Calculated properties

Formula; Space group; Case; Method; Remark; Result; measured
cubic Cs3 H1 O4 Se1; P-43m, No. 215; -; r²SCAN; -; volume 25.4 Å³ per atom; -
TiAuZnSn; Pmmm; -; SG4; -; formation energy -0.36 eV per atom; -
cubic H1 N1 Ti1; F-43m, No. 216; under +3% shear between [001] and [110]; TPSS; -; "energy relative to the unstrained cell 0.184 meV/atom; shear stress 0.599 GPa"; -
rhombohedral Ga1 O3 Ti1; R-3, No. 148; -; MACE-MPA-0 (machine-learned potential); -; lowest optical phonon at the zone centre (negative if imaginary) 150.4 cm⁻¹; -
tetragonal Mg1 O2 Zn1; P4/mmm, No. 123; uniaxial [110] strain of +1%, laterally clamped; GW (G0W0 from r2SCAN); -; theoretical band gap 3.80 eV; Mg0.5Zn0.5O (alloy): band gap 4.5 eV (film, metastable solid solution)
cubic Ca1 O4 Zn3; P-43m, No. 215; -; r²SCAN; -; formation energy -1.93 eV per atom; -
magnesite (MgCO3); R-3c; +1.5% biaxial strain in the (0001) plane; LDA; -; "hole mass (harmonic mean over directions) 2.944 m_e; energy relative to the unstrained cell 3.437 meV/atom; mean in-plane stress, positive in tension 4.358 GPa"; -
trigonal As1 Ga3 N2; P3m1, No. 156; biaxially strained by -1% in the (10-10) plane; PET-MAD-S 1.6 (machine-learned potential); without LO-TO splitting; highest zone-center phonon 681 cm⁻¹; -
hexagonal N6 Nb5 Zr1; P-6m2, No. 187; -; r²SCAN; -; density of states within about 0.4 eV of the Fermi level 0.238 states/eV per atom; -
monoclinic In1 Si1 Te3; C2/m, No. 12; -; LDA; -; theoretical band gap 0.43 eV; -
V4Au; I4/m; on the lattice of Ta4Au; r²SCAN; -; "mean distance to the nearest neighbour 2.720 Å; mean distance from the V site to its 14 nearest neighbours 3.036 Å"; -
trigonal C4 Hf1 Mo1 Si2; P3m1, No. 156; under biaxial strain of +2% in the (0001) plane, other dimensions fixed; HSE03; -; theoretical band gap 0.00 eV; -
cubic Al2 Cu1 Ti1; Fm-3m, No. 225; -; GGA-PBEsol; -; "elastic constant C44 44.33 GPa; Poisson's ratio (Hill average) 0.400"; -
tetragonal Al3 As2 P1; I-4m2, No. 119; biaxially strained by +1% in the (001) plane; r²SCAN; -; "energy relative to the unstrained cell 1.706 meV/atom; mean in-plane stress, positive in tension 1.232 GPa"; -
tetragonal Al2 As1 P1; P-4m2, No. 115; at p = 1 GPa; r²SCAN; -; "lattice constant a 3.926 Å; lattice constant c 5.550 Å; density 3.104 g/cm³; mean distance to the nearest neighbour 2.391 Å; shortest distance from P to its first shell of neighbours 2.377 Å; longest distance from P to its first shell of neighbours 2.377 Å"; -
rock salt scandium monoselenide; -; biaxially strained by +1.5% in the (110) plane; WC+SOC; -; theoretical band gap 0.00 eV; -